Simulation summary

Compound  Symmetry  System  Theory  Remark  ΔE_sub [eV]
monoclinic HfCu8In3  Cm  In-site Ag (next to 12 Cu, 3 Hf and 1 In), 1 in 9  HSE  -  0.00
triclinic Cu2ZnSnS3Se  P1  S-site As (site 2 of 3), 1 in 12  r2SCAN+D3(BJ)  doubtful: it includes the strain energy of another functional's geometry  1.57
ZrSnS3Se  Imm2  Ga substituting for Sn, 1 in 4  MACE-MPA-0 (machine-learned potential)  -  0.42
B2 VRu  Pm-3m  Hf substituting for V, 1 in 16  OFR2  doubtful: it includes the strain energy of another functional's geometry  -0.56